DFT results

formula & space group & case & theory & remark & result \\
\hline
cubic FeYSrBaO$_{6}$ & F$\bar{4}$3m & - & PBEsol & doubtful: the gap is so narrow that the bands may be inverted & hole effective mass m$_{h}$* harmonically averaged over directions 1.305 mₑ \\
CsCrTe2 & R3m & - & PBEsol & - & hole effective mass m$_{h}$* harmonically averaged over directions 1.780 mₑ; G$_{H}$ 20.98 GPa; Young's modulus E in the Hill approximation 52.74 GPa; elastic constant C$_{11}$ 62.47 GPa; elastic constant C$_{12}$ 22.63 GPa; elastic constant C$_{13}$ 21.87 GPa \\
triclinic C$_{12}$H$_{10}$Br$_{2}$CdN$_{2}$O$_{4}$ & P$\bar{1}$ & - & r²SCAN+D3(BJ) & doubtful & hole effective mass m$_{h}$* harmonically averaged over directions 1.233 mₑ \\
tetragonal germanium tetrabromide & I$\bar{4}$2m & at 6 GPa & r²SCAN+D3(BJ)-ATM & doubtful & hole effective mass m$_{h}$* harmonically averaged over directions 0.680 mₑ \\
LaFCl2 & R3m & +1.5% uniaxial strain along [1-100], other dimensions held & r²SCAN+D3(BJ) & - & hole effective mass m$_{h}$* harmonically averaged over directions 1.165 mₑ; strain energy E$_{s}$ 1.517 meV atom⁻¹; σ (uniaxial, tension positive) 1.604 GPa \\
CrFCl2 & Immm & - & rev-vdW-DF2 & - & hole effective mass m$_{h}$* harmonically averaged over directions 3.318 mₑ; maximum local spin moment 2.823 μ_B \\
monoclinic Ag$_{4}$Ge$_{2}$S$_{4}$TeSe & Cm & -1% biaxial strain in the (001) plane & r2SCAN & doubtful & hole effective mass m$_{h}$* harmonically averaged over directions 0.776 mₑ \\
cinnabar (mercury sulfide) & - & +4.5% shear strain between [1-100] and [11-20] & r²SCAN+D3(BJ) & - & hole effective mass m$_{h}$* harmonically averaged over directions 0.946 mₑ; strain energy E$_{s}$ 2.194 meV atom⁻¹; τ$_{shear}$ 0.646 GPa \\